YAg4Al8 (space group C2/m), neutral Al vacancy (12-fold site), 26-atom cell, from the pure elements; PBEsol; defect formation energy: 0.16 eV